We ran ωB97M-V/SMD//B3LYP-D4 on the first intermediate in the aqueous cleavage of the Si-F bond of Si(OSiH3)(OH)2-F (a cluster model of fluorinated SiO2) by acid hydrolysis with H3O⁺ (3 further explicit waters, etchant at 1 mol/L, associative path; at this point: adduct) and found that its Si(central)–F(leaving) Wiberg index is 0.53, its central Si atomic charge (IAO) is 1.94 e and its IAO charge q(F) of the leaving atom is -0.63 e.

When an isolated Ru adatom on Mo(110) with 0.25 ML of Ru substituted into the surface layer is calculated with RPBE (remark: not checked against measurements; the added element's arrangement is assumed), the E_a for hopping along the fast-diffusion direction is 0.815 eV.